First-principles data

When the ligand transfer F* + Htfac → tfac* + HF (tfac = trifluoroacetylacetonate), which hands tfac to a top Hf atom (originally bonded to 5 F and 3 O) on fluorinated monoclinic HfO2(-111), with 18.3 F per nm² (1.31 nm² cell) is calculated with r2SCAN+rVV10 (remark: the starting site has a lower form; the surface is metastable, as it has a lower form), the bond distance of the new O–Hf bond in the final state is 2.05 Å.